DFT results

| crystal | symmetry | functional | result |
|---|---|---|---|
| Zn3Al4Cr2O12 | C2/m | r2SCAN+U | elastic constant C$_{44}$ 122 GPa; elastic constant C$_{55}$ 102 GPa; elastic constant C$_{66}$ 80.4 GPa; elastic constant C$_{15}$ -11.8 GPa; elastic constant C$_{25}$ -19.1 GPa; elastic constant C$_{35}$ 37.7 GPa |
| SnIn$_2$Mg$_9$ | P4/mmm | r²SCAN | elastic constant C$_{11}$ 77.5 GPa; elastic constant C$_{12}$ 29.4 GPa; elastic constant C$_{13}$ 29.1 GPa; elastic constant C$_{33}$ 79.9 GPa; elastic constant C$_{44}$ 23.4 GPa; elastic constant C$_{66}$ 23.8 GPa |
| Zn$_5$Cu$_2$Sc | Immm | r²SCAN | elastic constant C$_{44}$ 74.4 GPa; elastic constant C$_{55}$ 56.5 GPa; elastic constant C$_{66}$ 65.6 GPa |
| Ta$_3$TiB$_4$ | Pmm2 | r²SCAN | elastic constant C$_{11}$ 565 GPa; elastic constant C$_{12}$ 167 GPa; elastic constant C$_{13}$ 135 GPa; elastic constant C$_{22}$ 521 GPa; elastic constant C$_{23}$ 142 GPa; elastic constant C$_{33}$ 548 GPa |
| TiCr2Co9 | R3m | r²SCAN | elastic constant C$_{11}$ 322 GPa; elastic constant C$_{12}$ 142 GPa; elastic constant C$_{13}$ 72.2 GPa; elastic constant C$_{33}$ 322 GPa; elastic constant C$_{44}$ 90.3 GPa; elastic constant C$_{14}$ -19.3 GPa |
| Cu$_2$Ge$_2$AsP$_3$ | C2 | r²SCAN | elastic constant C$_{44}$ 43.0 GPa; elastic constant C$_{55}$ 26.5 GPa; elastic constant C$_{66}$ 27.5 GPa; elastic constant C$_{15}$ -7.5 GPa; elastic constant C$_{25}$ -6.5 GPa; elastic constant C$_{35}$ 11.4 GPa |
| AgYCaSe$_3$ | P2$_1$/m | r2SCAN+rVV10 | elastic constant C$_{11}$ 65.1 GPa; elastic constant C$_{12}$ 27.8 GPa; elastic constant C$_{13}$ 50.7 GPa; elastic constant C$_{22}$ 112 GPa; elastic constant C$_{23}$ 40.4 GPa; elastic constant C$_{33}$ 70.4 GPa |
| BaSiO$_3$ | C2/c | r²SCAN | elastic constant C$_{11}$ 97.9 GPa; elastic constant C$_{12}$ 38.5 GPa; elastic constant C$_{13}$ 56.0 GPa; elastic constant C$_{22}$ 98.9 GPa; elastic constant C$_{23}$ 56.7 GPa; elastic constant C$_{33}$ 137 GPa |
| ScYLa$_2$ | C2/m | r²SCAN | elastic constant C$_{11}$ 65.9 GPa; elastic constant C$_{12}$ 7.5 GPa; elastic constant C$_{13}$ 19.1 GPa; elastic constant C$_{22}$ 69.7 GPa; elastic constant C$_{23}$ 25.2 GPa; elastic constant C$_{33}$ 58.0 GPa |
| Ag$_2$PF$_6$ | C2/c | r²SCAN | elastic constant C$_{11}$ 85.3 GPa; elastic constant C$_{12}$ 45.4 GPa; elastic constant C$_{13}$ 19.6 GPa; elastic constant C$_{22}$ 79.8 GPa; elastic constant C$_{23}$ 12.7 GPa; elastic constant C$_{33}$ 55.5 GPa |
| NaMn2H2Si3BO11 | P-1 | r2SCAN+U | elastic constant C$_{11}$ 218 GPa; elastic constant C$_{12}$ 53.4 GPa; elastic constant C$_{13}$ 46.7 GPa; elastic constant C$_{22}$ 134 GPa; elastic constant C$_{23}$ 49.5 GPa; elastic constant C$_{33}$ 138 GPa |
| GaRb$_3$F$_6$ | P$\bar{1}$ | r²SCAN | elastic constant C$_{11}$ 47.7 GPa; elastic constant C$_{12}$ 32.8 GPa; elastic constant C$_{13}$ 31.6 GPa; elastic constant C$_{22}$ 45.9 GPa; elastic constant C$_{23}$ 37.0 GPa; elastic constant C$_{33}$ 55.5 GPa |